Q: What does BLYP give for MgZn4 [I4/m]?
A: The electronic density of states near the Fermi level (within about 0.2 eV) is 0.347 states/eV per atom.

Q: What does r2SCAN give for Al3Cu2NiY3 [P-62m, hexagonal]?
A: The electronic density of states near the Fermi level (within about 0.2 eV) is 0.723 states/eV per atom.

Q: What does LDA give for CuTa2W2 [I4/mmm, tetragonal]?
A: The electronic density of states near the Fermi level (within about 0.2 eV) is 0.592 states/eV per atom.

Q: What does MS0 give for CuGaIrTi [F-43m, cubic]?
A: The electronic density of states near the Fermi level (within about 0.2 eV) is 0.711 states/eV per atom and the average v_F is 3.364 10⁵ m/s.